Q: What does r2SCAN give for cubic rubidium magnesium trifluoride?
A: The ε(0) is 6.

Task: estimate the r2SCAN and r2SCAN+rVV10 result for Ag3 Ga1 In2 Se6 (C2).
Answer: ε(0) 11

Task: estimate the r2SCAN result for Ba2 F6 O1 Sn1 (Cc).
Answer: ε(0) 10

Task: estimate the r2SCAN and r2SCAN+rVV10 result for Mg1 P2 Sr2 (Ibam).
Answer: ε(0) 16

Q: What does r2SCAN and HSE06 give for Ba2IrO5 (Pnma)?
A: The ε(0) is 19.

Q: What does r2SCAN and HSE06 give for Bi2Cu(SeO3)4 (P21/c)?
A: The ε(0) is 15.

Q: What does r2SCAN give for Ba3 Mo2 O9 (R3̄c)?
A: The ε(0) is 18.

Task: estimate the r2SCAN result for perovskite samarium scandium oxide.
Answer: ε(0) 24
Experiment gives SmScO3 (Pnma) a static permittivity of 18 (perovskite, single crystal).

Task: estimate the r2SCAN result for KNaSmTaO5 (P4/nmm).
Answer: ε(0) 12

Task: estimate the r2SCAN and r2SCAN+rVV10 result for Hg1 Mg2 Se5 Zn2 (I4̄m2).
Answer: ε(0) 11

Task: estimate the r2SCAN result for langasite-type strontium niobium gallium silicate.
Answer: ε(0) 14
When it is measured, the static permittivity is 12.4 (Ca3Ga2Ge4O14 type, single crystal, in the basal plane).

Task: estimate the r2SCAN result for Ag1 Cu2 P1 S4 (Pmn2₁).
Answer: ε(0) 10

Q: What does PBEsol+U give for alpha-diiron trioxide (R3̄c)?
A: The ε(0) is 26.
Measurements on it find a static permittivity of 25 (α, 298 K).

Q: What does r2SCAN+U and HSE06 give for Ba2 Ni1 O6 Te1 (R3̄m) (remark: has imaginary modes)?
A: The ε(0) is 16.

Task: estimate the r2SCAN and HSE06 result for gamma-manganous sulfide (P6₃mc).
Answer: ε(0) 8
In experiments on it, the static permittivity is 8.2 (γ).

Task: estimate the r2SCAN and r2SCAN+rVV10 result for MgCd3Te4 (P-43m).
Answer: ε(0) 9